We ran r²SCAN on Sr2Ag5Zn5 (space group Pmmm, orthorhombic) and found that its Ag 4d electron count per atom (filled states) is 9.9, its band center ε_4d − EF of occupied Ag states is -5.19 eV, its Zn 3d electron count per atom (filled states) is 10 and its band center ε_3d − EF of occupied Zn states is -7.53 eV.

We ran r2SCAN+U on CaIrO3-type NaCoF3 and found that its Co 3d electron count per atom (filled states) is 7.1, its centroid of the occupied Co 3d PDOS (E_VBM = 0) is -2.22 eV, its F 2p electron count per atom (filled states) is 5.8 and its centroid of the occupied F 2p PDOS (E_VBM = 0) is -3.87 eV.

We ran r2SCAN+U+rVV10 on Cu5FeCl12 (space group P-1, triclinic) and found that its Cu 3d electron count per atom (filled states) is 9.3, its centroid of the occupied Cu 3d PDOS (E_VBM = 0) is -3.95 eV, its Fe 3d electron count per atom (filled states) is 6.2, its centroid of the occupied Fe 3d PDOS (E_VBM = 0) is -3.48 eV, its Cl 3p electron count per atom (filled states) is 5.5 and its centroid of the occupied Cl 3p PDOS (E_VBM = 0) is -2.82 eV.

When CoNi3Si8 (space group Pm-3m) is calculated with r²SCAN, the Co 3d electron count per atom (filled states) is 8.1, the band center ε_3d − EF of occupied Co states is -3.03 eV, the Ni 3d electron count per atom (filled states) is 8.9, the band center ε_3d − EF of occupied Ni states is -3.91 eV, the Si 3p electron count per atom (filled states) is 2.8 and the band center ε_3p − EF of occupied Si states is -5.29 eV.

When Pd4CuGaP (space group P4/mmm, tetragonal) is calculated with r²SCAN, the Ga 4p electron count per atom (filled states) is 2.2, the band center ε_4p − EF of occupied Ga states is -4.33 eV, the P 3p electron count per atom (filled states) is 3.5 and the band center ε_3p − EF of occupied P states is -5.52 eV.

When Zr2Co5ZnB2 (space group P4/mbm, tetragonal) is calculated with r²SCAN, the B 2p electron count per atom (filled states) is 2.7 and the band center ε_2p − EF of occupied B states is -4.33 eV.

When Ba2Cu2SeSF2 (space group P4mm, tetragonal) is calculated with r²SCAN, the S 3p electron count per atom (filled states) is 5.1, the centroid of the occupied S 3p PDOS (E_VBM = 0) is -3.68 eV, the F 2p electron count per atom (filled states) is 5.7 and the centroid of the occupied F 2p PDOS (E_VBM = 0) is -5.61 eV.

When ThCr2Si2-type BaRu2As2 (space group I4/mmm) is calculated with r²SCAN, the As 4p electron count per atom (filled states) is 3.7 and the band center ε_4p − EF of occupied As states is -4.02 eV.

When C7H6N2S3 (space group P21/c) is calculated with r2SCAN+rVV10, the S 3p electron count per atom (filled states) is 3.9 and the centroid of the occupied S 3p PDOS (E_VBM = 0) is -3.95 eV.

We ran r²SCAN on Rb2Zn3PtF12 (space group R-3m, rhombohedral) and found that its Rb 4p electron count per atom (filled states) is 6.0, its centroid of the occupied Rb 4p PDOS (E_VBM = 0) is -9.18 eV, its Zn 3d electron count per atom (filled states) is 9.9, its centroid of the occupied Zn 3d PDOS (E_VBM = 0) is -3.63 eV, its Pt 5d electron count per atom (filled states) is 7.4 and its centroid of the occupied Pt 5d PDOS (E_VBM = 0) is -4.06 eV.

We ran r2SCAN+rVV10 on LiTl2RuCl6 (space group P-3m1) and found that its Tl 6s electron count per atom (filled states) is 2.0, its centroid of the occupied Tl 6s PDOS (E_VBM = 0) is -4.16 eV, its Tl 6p electron count per atom (filled states) is 0.7, its Ru 4d electron count per atom (filled states) is 6.6, its centroid of the occupied Ru 4d PDOS (E_VBM = 0) is -2.42 eV and its Cl 3p electron count per atom (filled states) is 5.4.

We ran r2SCAN+rVV10 on C9H16BNS (space group Cc, monoclinic) and found that its C 2p electron count per atom (filled states) is 3.0, its centroid of the occupied C 2p PDOS (E_VBM = 0) is -5.15 eV, its H 1s electron count per atom (filled states) is 0.7, its centroid of the occupied H 1s PDOS (E_VBM = 0) is -5.46 eV, its B 2p electron count per atom (filled states) is 2.2 and its centroid of the occupied B 2p PDOS (E_VBM = 0) is -3.19 eV.

When Tl4I3Br (space group P2/c) is calculated with r2SCAN+rVV10, the Tl 6s electron count per atom (filled states) is 2.0, the centroid of the occupied Tl 6s PDOS (E_VBM = 0) is -4.21 eV, the Tl 6p electron count per atom (filled states) is 0.9, the I 5p electron count per atom (filled states) is 5.2, the centroid of the occupied I 5p PDOS (E_VBM = 0) is -1.73 eV and the Br 4p electron count per atom (filled states) is 5.4.

When Sr2WN3 (space group C2/c, monoclinic) is calculated with r²SCAN, the W 5d electron count per atom (filled states) is 3.8, the band center ε_5d − EF of occupied W states is -4.90 eV, the N 2p electron count per atom (filled states) is 4.4 and the band center ε_2p − EF of occupied N states is -3.95 eV.

We ran r²SCAN on MnNiCuAl (space group F-43m, cubic) and found that its Al 3p electron count per atom (filled states) is 2.9 and its band center ε_3p − EF of occupied Al states is -3.79 eV.

We ran r²SCAN on YZrPd4Al2 (space group P-6m2, hexagonal) and found that its Al 3p electron count per atom (filled states) is 2.2 and its band center ε_3p − EF of occupied Al states is -2.98 eV.

We ran r²SCAN on SrCu8P4 (space group I4/m, tetragonal) and found that its Cu 3d electron count per atom (filled states) is 9.7, its band center ε_3d − EF of occupied Cu states is -3.38 eV, its P 3p electron count per atom (filled states) is 4.4 and its band center ε_3p − EF of occupied P states is -4.10 eV.

When Cs3Ir2O6 (space group R-3, rhombohedral) is calculated with r²SCAN, the Cs 5p electron count per atom (filled states) is 5.9, the centroid of the occupied Cs 5p PDOS (E_VBM = 0) is -8.66 eV, the Ir 5d electron count per atom (filled states) is 6.6, the centroid of the occupied Ir 5d PDOS (E_VBM = 0) is -3.88 eV, the O 2p electron count per atom (filled states) is 4.9 and the centroid of the occupied O 2p PDOS (E_VBM = 0) is -3.82 eV.

We ran r²SCAN on YHfRhIr (space group F-43m, cubic) and found that its Y 4d electron count per atom (filled states) is 2.2, its band center ε_4d − EF of occupied Y states is -3.34 eV, its Hf 5d electron count per atom (filled states) is 2.7, its band center ε_5d − EF of occupied Hf states is -3.17 eV, its Rh 4d electron count per atom (filled states) is 8.4 and its band center ε_4d − EF of occupied Rh states is -2.89 eV.

When UNp2F11 (space group Ibam, orthorhombic) is calculated with r2SCAN+U, the U 6d electron count per atom (filled states) is 1.1, the band center ε_6d − EF of occupied U states is -6.72 eV, the U 5f electron count per atom (filled states) is 2.5, the band center ε_5f − EF of occupied U states is -2.23 eV, the Np 6d electron count per atom (filled states) is 1.0 and the band center ε_6d − EF of occupied Np states is -6.44 eV.

We ran r²SCAN on Sc3CuC4 (space group Immm) and found that its Sc 3d electron count per atom (filled states) is 1.8, its band center ε_3d − EF of occupied Sc states is -2.96 eV, its Cu 3d electron count per atom (filled states) is 9.5, its band center ε_3d − EF of occupied Cu states is -3.56 eV, its C 2p electron count per atom (filled states) is 3.4 and its band center ε_2p − EF of occupied C states is -4.59 eV.

When La12Co5Ga (space group C2/m, monoclinic) is calculated with r²SCAN, the La 5d electron count per atom (filled states) is 2.3, the band center ε_5d − EF of occupied La states is -1.50 eV, the La 4f electron count per atom (filled states) is 0.2, the band center ε_4f − EF of occupied La states is -1.25 eV, the Co 3d electron count per atom (filled states) is 7.9 and the band center ε_3d − EF of occupied Co states is -1.71 eV.

We ran r²SCAN on Nb2V4Ga3C3 (space group C2/c, monoclinic) and found that its Ga 4p electron count per atom (filled states) is 2.3, its band center ε_4p − EF of occupied Ga states is -3.52 eV, its C 2p electron count per atom (filled states) is 3.2 and its band center ε_2p − EF of occupied C states is -4.70 eV.

When Mg14NiVO16 (space group P4/mmm, tetragonal) is calculated with r2SCAN+U, the Ni 3d electron count per atom (filled states) is 8.2, the centroid of the occupied Ni 3d PDOS (E_VBM = 0) is -5.07 eV, the V 3d electron count per atom (filled states) is 3.6, the centroid of the occupied V 3d PDOS (E_VBM = 0) is -1.10 eV, the O 2p electron count per atom (filled states) is 5.5 and the centroid of the occupied O 2p PDOS (E_VBM = 0) is -4.97 eV.